Computed values

TM gives a neutral S vacancy (site 6 of 6) in PbCdS2 (P1) (24-atom cell, from the pure elements) (remark: doubtful: it includes the strain energy of another functional's geometry) a formation energy of 2.54 eV.
DFT (r2SCAN) gives a neutral Sb vacancy defect (Vac_Sb) (site 3 of 3) in ordered In₀.₂Al₀.₈Sb (I4̄m2, No. 119) (30-atom cell, from the pure elements) a formation energy of 3.98 eV.
r2SCAN+SOC gives a neutral La vacancy defect (Vac_La) in LaPd₄Ag₂ (I4/mmm, No. 139) (28-atom cell, from the pure elements) (remark: doubtful: it includes the strain energy of another functional's geometry) a formation energy of 5.21 eV.
hybrid DFT (HSE06) predicts that a neutral Ti vacancy defect (Vac_Ti) in TiIr₂Cu (P4/mmm, No. 123) (32-atom cell, from the pure elements) (remark: doubtful: it includes the strain energy of another functional's geometry) has a formation energy of 5.30 eV.